First-principles data

With LDA, we obtain for rutile TiO2 with 2 Sc for Ti and 1 O vacancy in 8 formula units (lowest arrangement found, (110) film clamped to the lattice of MoO2, space group Cm, the ideal rutile cell's axes a ≤ b) (remark: not checked against measurements; for one orientation of the dopants; the film keeps a shear from its dopants' order) a cell length a of 4.932 Å, a b of 4.946 Å and a c-axis lattice constant of 2.759 Å.
Calculations on the reaction TiF4* → TiF3* + F* on Al-terminated γ-TiAl(110) precovered with 8.8 H per nm² (lateral cell area: 1.37 nm²) with RPBE//rev-vdW-DF2 yield an activation energy from the adsorbed reactant of 1.10 eV, a transition-state energy relative to the gas-phase reactant of -0.68 eV and a coverage-induced shift of the transition-state energy from its clean-surface value, both relative to the gas phase of -0.20 eV.
Calculations on an Al vacancy near the interface of pseudomorphic Al0.5Ga0.5N on GaN(0001) (4.1 Å into the Al0.5Ga0.5N from interface 1, the Ga face, (0001), of GaN against Al0.5Ga0.5N, at a site bonded to 4 N) with HSE06 (remark: one site in one model; shallow levels aren't counted; the defect moves or rebonds away from this site) yield a stable defect charge at EF − EV = 0, with EV that of GaN of 4 e and a stable charge q at the GaN conduction-band edge Fermi level position of -3 e.
Calculations on the etch step *Al + *NH2 + HF(g) → *Al-F + NH3(g) (HF turning NH2 into NH3; once the site has reacted with 1 HF) on AlN(10-10) with all outermost Al and N atoms singly capped by F and H respectively (0.93 nm² slab model) with r2SCAN+rVV10 (remark: the saddle covers only a later part of the step) yield a zero-point energy correction to the barrier relative to the adsorbed reactant of -0.06 eV and a ΔZPE (separated reactants → TS) of 0.02 eV.